Computed values

[ωB97M-V//PBE0-D3(BJ)] gas-phase reaction InCl2(NHiPr) → InCl2(NH2) + propene (remark: not checked against measurements): enthalpy change of the reaction at 298 K = 66.2 kJ mol⁻¹, ΔG_r at 298 K and 1 bar = 13 kJ mol⁻¹, ΔG_r at 500 K and 1 bar = -26 kJ mol⁻¹, ΔG_r at 700 K and 1 bar = -66 kJ mol⁻¹
[HSE06-D3(BJ)//r²SCAN+rVV10] Si(111) with hydrogen termination, reaction AsH3(g) + H* → AsH2* + H2(g) (exchange with a surface group; the two bonds swap partners) at a surface Si atom, 1.15 nm² supercell (remark: its k-points omit Γ, so the gap may be too wide): E_LUMO of the reacted slab vs. vacuum (any gas-phase product removed) = -3.57 eV